{"formula": "a Si dangling bond (backed by two Si and one O) near the interface of SiO2 on Si0.75Ge0.25(001) strained to Si", "case": "0.8 Å into the Si0.75Ge0.25 from interface 2", "xc": "HISS", "remark": "one site in one model; the same calculation in HSE06 failed its lab check on Si and SiC", "(+1/0) charge transition level above the VBM of Si0.75Ge0.25 [eV]": 0.42}